We ran r2SCAN on the La-Sc-Ni compound LaSc2Ni9 (space group R-3m) and found that its magnitude of e²qQ/h at the Sc site is 3.70 MHz and its highest-frequency Sc NQR line is 0.792 MHz.

When CMo2Si2Sr (space group P4/mmm) is calculated with r2SCAN, the magnitude of e²qQ/h at the Mo site is 9.22 MHz, the highest-frequency Mo NQR line is 2.67 MHz, the Si-site Vzz is 1.34 ×10²¹ V/m², the quadrupole asymmetry parameter for silicon is 0.00, the C-site Vzz is 2.81 ×10²¹ V/m² and the quadrupole asymmetry parameter for carbon is 0.00.

We ran r2SCAN on the Ta-Mo-Mn compound Ta3MoMn2 (space group P4/mmm) and found that its magnitude of e²qQ/h at the Mn site is 13.9 MHz and its highest-frequency Mn NQR line is 4.16 MHz.

When the Ba-Mg-In-Ga compound BaMgInGa2 (space group I-4m2) is calculated with r2SCAN, the magnitude of e²qQ/h at the Mg site is 5.71 MHz, the highest-frequency Mg NQR line is 1.71 MHz, the In-site Vzz is -4.67 ×10²¹ V/m², the quadrupole asymmetry parameter for indium is 0.00, the magnitude of e²qQ/h at the In site is 87.3 MHz and the highest-frequency In NQR line is 14.5 MHz.